Computed values

CsPbBrCl2 perovskite [No. 123] | GGA-PBEsol | hole effective mass m_h* harmonically averaged over directions 0.162 m0
monoclinic tungstia [No. 14] | GGA-PBE (remark: doubtful) | electron effective mass m* 0.35 m0; vs lab value: electron mass 0.9 m_e (298 K, approximate value)
ZnN2H4S [P21] | GGA-PBEsol | S-site bond length averaged over the 6 nearest neighbours 2.422 Å
Ge2BiSb3Se8 [No. 21] | PET-OMAD-S (machine-learned potential) | average volume per atom 25.7 Å³ per atom
ordered Mg0.5Zn0.5 [No. 221] | r²SCAN | electronic DOS in a window of about ±0.2 eV centered on the Fermi energy 0.295 states/eV per atom | Fermi velocity averaged over the Fermi surface 13.23 10⁵ m/s
Th3Ge2 [P4/mbm], -2.25% biaxial strain in the (001) plane | PET-OMat-S (machine-learned potential) | min. optical phonon freq. at Γ (imag. as negative) 56.85 cm^-1
ordered Cs0.5Li1.5S [No. 164], under biaxial strain of -2% in the (0001) plane | r2SCAN+SOC | calculated energy band gap 3.09 eV
In6GeS [No. 187], under 0.5 GPa | GGA-PBE | electronic DOS in a window of about ±0.2 eV centered on the Fermi energy 0.430 states/eV per atom